Within PBEsol, Sn2Cd2SeTe3 (C2/m) is found to have a ρ of 6.911 g/cm³, an average nearest-neighbor distance of 2.963 angstrom, an a-axis length of 14.11 angstrom, a b of 4.297 angstrom, a length of lattice vector c of 7.411 angstrom and an angle between the a and c axes of the conventional cell of 98.87 deg.
TiNiCl6 (P-31m) was studied in rev-vdW-DF2, where its magnetic moment equals 0.25 μB/atom.
vacancy-ordered double perovskite Rb2SeBr6 (No. 225) was studied in HSEsol, where its m_e* equals 0.35 mₑ.
Within PBEsol, kyanite (Al2SiO5) (P-1) (+2% biaxial strain in the (001) plane) (remark: doubtful: a label or description may not fit the structure that was computed) is found to have a hole eff. mass (directional harmonic avg.) of 2.733 mₑ, an elastic strain energy of 7.633 meV atom⁻¹ and an avg. in-plane stress (+ = tension) of 6.732 GPa.
HfN (hafnium nitride) (No. 194) (initialized in the P63/mmc phase) was studied in LDA, where its density of states within about 0.2 eV of the Fermi energy equals 0.265 states/eV per atom.
Within PET-OMAD-S (machine-learned potential), Pd3Al (No. 139) (remark: without LO-TO splitting) is found to have an ω_max(Γ) of 236 cm-1.
PdHgIn4 (P4/mmm) was studied in BEEF-vdW, where its density of states within about 0.4 eV of the Fermi energy equals 0.355 states/eV per atom.
Within r2SCAN+D3(BJ), Nb3Te2 (I4/mmm) is found to have a formation energy per atom of -0.41 eV per atom.
Within LDA, Cr4WC4N (No. 166) is found to have a computed VBM–CBM gap of 0.00 eV.
Cu4NiCd (No. 123) (cell parameters taken from Pt4NiCd) was studied in HSE06, where its computed VBM–CBM gap equals 0.00 eV.
CuNCO (No. 148) was studied in r2SCAN+D3(BJ), where its cell volume per atom equals 12.3 Å^3/atom.
Pd6NiAg (No. 123) was studied in MACE-MPA-0 (machine-learned potential), where its formation energy per atom equals 0.01 eV per atom.
CaNbVO6 (No. 8) (+3% shear, axes [010] and [100]) was studied in r2SCAN (remark: doubtful), where its hole eff. mass (directional harmonic avg.) equals 3.760 mₑ.
Mg2RuH6 (No. 225) (pressure: 12 GPa) was studied in WC, where its m_e* equals 0.70 mₑ.
InScB2N4 (No. 121) was studied in MACE-MPA-0 (machine-learned potential), where its formation energy per atom equals -0.43 eV per atom.
VMo2S4 (No. 12) was studied in LDA, where its density of states within about 0.2 eV of the Fermi energy equals 0.604 states/eV per atom, its near-E_F spin polarization equals -6.99 % and its maximum local spin moment equals 1.498 μB.